| compound | symmetry | theory | frequency-pressure slope of the highest phonon mode [cm-1/GPa] | mode gamma of the highest-energy phonon | minimum mode Grüneisen parameter γ_min (ω ≥ 50 cm-1) | B0 [GPa] |
|---|---|---|---|---|---|---|
| AlAgSiTe4 | I-4 | r2SCAN+rVV10 | 8.4 | 0.81 | 0.0 | 35 |
| ilmenite-type VCuO3 | R-3 | r2SCAN | 1.6 | 0.37 | 0.37 | 164 |